compound	symmetry	theory	result
BaZn3O4	Pmc2_1, orthorhombic	a learned potential, which relaxed it where DFT didn't	MLIP-optimized volume 14.21 A^3/atom; formation energy of the structure optimised solely with a machine-learnt potential -2.000 eV atom⁻¹; E_hull (ML potential only, no DFT relaxation) 93 meV atom⁻¹
ThPd2	Cmcm, orthorhombic	r2SCAN	E_hull (compound itself excluded from the hull) 30 meV atom⁻¹; N(EF) 0.59 per eV per atom
Si: silicon with 1 C, 1 F and 1 H added, and 3 Si removed, in charge state −1, structure 3a7f00	-	PBEsol	energy relative to the initial configuration -2.67 eV
crystal of GaAs with zinc doping of 10^19.91 per cm³, thermally annealed at 350 °C following 900 °C growth at anion share 0.6 under hydrogen at 10^−3 bar	-	HSE (33% exact exchange) with Kumagai-Oba correction	acceptor level measured from the valence-band edge 0.0236 eV